First-principles data

formula & symmetry & functional & result \\
\hline
C22H20N4O6 & P-1, No. 2 & r²SCAN+rVV10 & hole effective mass along a direction 10° from [1−10] 22 m0; hole eff. mass (9° from ab-plane normal) 42 m0 \\
RbKAl2Br8 & R-3, No. 148 & r²SCAN+rVV10 & ab-plane hole mass 12 m0; effective mass of holes in the c direction 5.9 m0 \\
Rb2Se5 & P212121, No. 19 & r²SCAN+rVV10 & hole eff. mass (a direction) 2.0 m0; hole effective mass along [010] 3.8 m0; effective mass of holes in the c direction 13 m0 \\
Fr2MgSe2 & Ibam & r²SCAN+rVV10 & hole effective mass along [010] 1.1 m0; effective mass of holes in the c direction 1.5 m0; hole eff. mass (a direction) 2.2 m0 \\